Simulation summary

| compound | space group | case | functional | result |
|---|---|---|---|---|
| Cu2ZnSnSe2S2 | Fmm2 | - | r²SCAN+rVV10 | bulk modulus B 74 GPa |
| MgCuAg2 | I4/mmm | (112) surface | DFT (r2SCAN) | surface energy 1.02 J m⁻² |
| Au2(SeO3)2(SeO4) | Cmc21 | P replacing Se (P_Se) | the study of a defect (r²SCAN+rVV10, against HSE06's band edges) | ΔHf of the defect at EF = E_VBM + Eg/2 in its most favorable growth limit 1.34 eV |
| CeMgSn | Pnma | (101) surface | DFT-PBEsol | surface energy 1.00 J m⁻² |